Calculated properties

Formula  Space group  Case  Method  Volume [Å³/atom]
hexagonal ordered Si₀.₅Sn₀.₅  P6₃mc, #186  -1% biaxial strain in the (0001) plane  PET-OMAD-S (machine-learned potential)  27
Sr2PdPtAs2  Pc  -  r2SCAN  23
orthorhombic Cd₃Be₂Se₂Te₃  Imm2, #44  at 2 GPa  PBEsol  26
Ca2LaYZn2  Pm  -  HISS+SOC  31